Calculated properties

* N-substituted CdTe (F-43m, 6.25% N occupancy on the Te site, 9.0×10²⁰ cm⁻³), regular array of uncharged dopant atoms, r2SCAN+rVV10-optimized cell of the undoped host, spin-orbit effects omitted: HSE06 on r2SCAN geometries (remark: not checked against measurements) depth of the Fermi level below the VBM 0.182 eV, conduction band edge energy measured from the Fermi level 1.372 eV
* monoclinic HfO2 (P21/c), W on Hf's site next to interstitial H, net spin 2 μB at charge -1 and 1 μB at charge -2, in a metastable form at charge -1: HISS (remark: this method missed its lab check) trap level E_t − E_v (-/2-) 5.74 eV, trap depth E_c − E_t (-/2-) 0.84 eV
* P6₃mc phase of InN with 2.78% of its nitrogen atoms replaced by oxygen (8.9×10²⁰ cm⁻³), periodically repeated neutral dopants, lattice constants fixed at the undoped r2SCAN values, no SOC: TASK on r2SCAN geometries (remark: the same calculation in HSE06 missed its lab check) theoretical energy gap change of the dopant-free host with an equal number of excess electrons in a homogeneous neutralizing background -0.047 eV, optical gap widening in a charged cell of the undoped host with as many extra electrons and a uniform positive background 1.662 eV, electron optical mass in the jellium-doped pure host at equal carrier density 0.391 m₀, unscreened free-carrier plasma energy of the undoped crystal with as many electrons and a uniform neutralising background 1.77 eV
* the gas-phase oxygen transfer Ru(cymene) + N2O → RuO(cymene) + N2, cymene: p-cymene: PW6B95-D3(BJ)//ωB97X-D3(BJ) (ωB97X-V for some structures) (remark: the same calculation in ωB97M-V missed its lab check on activation energies; a far lower saddle may exist) enthalpy of the transition state at 298 K relative to the separated reactants for step 1 of 2 on the triplet pathway -21.7 kJ mol⁻¹
* layered hexagonal Al0.67Sc0.33N (layers constrained to be planar) co-doped with 8.33% Hf on the cation sublattice and 8.33% C on the anion sublattice, zero pressure, one Al28Sc16Hf4C4N44 SQS: r²SCAN (remark: not checked against measurements) energy relative to the wurtzite phase 79.1 meV per formula unit
* SiH2Cl2* → SiH2Cl* + Cl* step on CsCl-type RuSi(110) with Ru/Si termination and 16.5 Ru atoms nm⁻² of precoverage, surface cell area 0.97 nm²: r2SCAN+rVV10//rev-vdW-DF2 (remark: the same calculation in rev-vdW-DF2 missed its lab check on clean surfaces' barriers; the surface itself rearranges; the program warned about an electronic state; a lower path, on which other bonds change too, may exist; the path may rise further; only an estimate, as no saddle converged) E_TS − E(gas-phase reactant) -0.58 eV
* sapphire (Al2O3), C_Al center, total spin moment of 2 μB in the +3 charge state and 1 μB in the +2 charge state: r²SCAN (remark: one charge would lose its carrier to a band; such values missed their lab check) effective phonon energy at charge +3, +3/+2 configuration coordinate 43 meV, E_rel (q = +2, from the q = +3 geometry) 0.76 eV, Huang–Rhys factor in charge state +2, starting from the geometry of charge state +3 11, effective phonon energy at charge +2, +3/+2 configuration coordinate 51 meV, luminescence band width at 0 K for capture of an electron by the defect with charge +3 0.57 eV
* reaction Rh(cod)(Cp)* + O* → Rh(cyclo[CH2CH2CHCHCH2CHCHCH])(Cp)* + OH* on Rh(211) precovered with 7.9 O per nm², 1.78 nm² cell, cod: 1,5-cyclooctadiene: optB88-vdW//rev-vdW-DF2 (remark: the same calculation in rev-vdW-DF2 missed its lab check on clean surfaces' barriers; the surface itself rearranges; the layer rearranges into a higher form than its reference, and a lower one may exist; an adsorbate's ring lies on the surface, and has nearly left its metal; the barrier may be too high, as the path starts above the reactants' lowest state) transition-state energy relative to the separately adsorbed reactants 0.93 eV
* gaseous MoEtCl3, name: trichloro(ethyl)molybdenum: G0W0@ωB97X-D3(BJ)//ωB97X-D3(BJ) (remark: not checked against measurements) binding energy of occupied level 1, counted from the highest, with levels of like energy grouped 8.7 eV, binding energy of occupied level 2, counted from the highest, with levels of like energy grouped 10.6 eV, binding energy of occupied level 3, counted from the highest, with levels of like energy grouped 10.9 eV, binding energy of occupied level 4, counted from the highest, with levels of like energy grouped 11.7 eV, binding energy of occupied level 5, counted from the highest, with levels of like energy grouped 11.9 eV, binding energy of occupied level 6, counted from the highest, with levels of like energy grouped 12.2 eV
* Mg atom occupying an Zr site in amorphous Ru50Zr50, site average: PBEsol on r2SCAN geometries (remark: not checked against measurements; a learned potential made the glass; only 1 site gave a value; sites were chosen for an easy hop of the host's atom) binding energy with an adjacent zirconium vacancy, positive when binding is favorable 0.02 eV, barrier to jump into a neighbouring Zr vacancy 0.23 eV
* amorphous In-Ga-Zn-O (In:Ga:Zn = 2:3:1), O atom (bonded to 3 In and 1 Ga at 1.99 to 2.18 Å), quenched, defect-free, sample ID 5: r²SCAN (remark: such values missed their lab check; a learned potential made the glass) C_Q (e²qQ/h) of ¹⁷O 0.89 MHz, quadrupolar asymmetry 0.15
* a-SiO2 on a-InGaZnO4, O atom (bonded to 1 Zn at 1.99 Å and 2 In at 2.04 Å; 3.5 Å from the defect's centre; 1.2 Å into the amorphous InGaZnO4 from the interface) at an O vacancy with added H (charge +1; 1.3 Å into the amorphous SiO2 from the interface) in a stack: HSE06 ΔSCF (remark: atoms' shifts narrowly missed their lab check; one small model of the interface; includes a wider rearrangement of the stack; atoms move off their sites; the passivant doesn't stay bonded at the defect; a lower structure may be missing) O 1s core-level shift (CLS) referenced to the same atom in the defect-free cell 0.06 eV
* α-cristobalite SiO2(101) with 4.9 single silanols per nm², band of the O-H stretch of OH bonded to Hf (the 3rd highest in wavenumber of 3 such; one mode per cell) at the reacting site after the step O-Hf(C5H5)(OH)2* + H2O → O-Hf(OH)3* + CpH (earlier: HfCp(NMe2)3 binds at O-H and loses NMe2 as HNMe2, then H2O replaces the grafted group's NMe2 with OH, releasing HNMe2 (twice)), 1.6 nm² cell: GGA-PBEsol (remark: not checked against measurements; the product may have lower forms; rough, from few k-points) IR intensity per cell summed over both in-plane directions 82 km/mol
* the reaction Si3H8* → SiH3SiHSiH3* + H* on Si-terminated Mo3Si(110) precovered with 14.8 F per nm², 1.35 nm² cell: harmonic transition-state theory on r2SCAN+rVV10//rev-vdW-DF2 (remark: the same calculation in rev-vdW-DF2 missed its lab check on clean surfaces' barriers; the surface itself rearranges; the layer rearranges into a lower form than its reference; counts from the reactant's rearranged layer; may include a further rebuilding of the surface) log10 of the reverse rate constant in s⁻¹ at 300 °C, per site at unit coverages 4.1
* monoclinic ZrO2 (P21/c), Cl on O's site next to Ga on Zr's site, charge -2, on the O site with 3 Zr at 2.05 to 2.16 Å, atom: Cl with 1 Ga at 2.54 Å, 4 Zr at 2.56 to 3.11 Å and 9 O at 2.75 to 3.10 Å, part of the defect: r2SCAN ΔSCF (remark: such values missed their lab check, which had only other elements) Cl 2p XPS chemical shift vs. Cl on the O site (q = +1) -1.27 eV, initial-state contribution to the Cl 2p core-level shift relative to substitutional Cl on the O site in charge state +1 -0.99 eV, final-state contribution to the Cl 2p core-level shift relative to Cl on the O site in charge state +1 -0.28 eV
* BN, recoiling N atom, hexagonal BN structure, bonded to 3 B, 192-atom cell at 0 K, at r2SCAN+rVV10's lattice, kicked along [1 -0.55 -0.45 -0.43], 45° from pointing at a bonded neighbour, on a line that passes 0.6 Å from the N atom 5.0 Å ahead, one trajectory after a recoil of 24.8 eV: RPBE on r2SCAN geometries (remark: not checked against measurements) trajectory maximum of E_pot − E_pot(perfect crystal) 17.08 eV